| Compound | Symmetry | Case | Functional | Remark | Result |
|---|---|---|---|---|---|
| TiSi2 | Fddd | interstitial Br (Br_{i}) diffusion, along [001], the direction of fastest diffusion (a ≤ b ≤ c), at the energy minimum Br displaces one Si atom and sits on its lattice site | r²SCAN + harmonic transition-state theory | not checked against measurements; the small cell strains the saddle, raising its energy; most of the impurity would be trapped at vacancies, so a measured diffusivity would be lower | log10 of the diffusion coefficient in m²/s at 100 °C -38.8; log10 of the diffusion coefficient in m²/s at 400 °C -24.5; log10 of the diffusion coefficient in m²/s at 800 °C -17.9; activation energy for diffusion from the Arrhenius slope at 400 °C 2.38 eV; base-10 logarithm of the Arrhenius prefactor for diffusion in m²/s at 400 °C -6.7 |
| H-covered diamond(001)-2×1 | - | reaction CH3(g) + H* → CH4(g) (abstraction by a radical) at a surface C atom, surface cell area 1.01 nm² | ωB97M-V//r²SCAN+rVV10 | not checked against measurements | adsorption energy before reaction (negative if bound) -0.13 eV; reaction energy ΔE, separated reactants → separated products -0.04 eV; energy of the adsorbed products relative to the separated reactants, before desorption -0.20 eV; ΔE_des of the gaseous product 0.16 eV |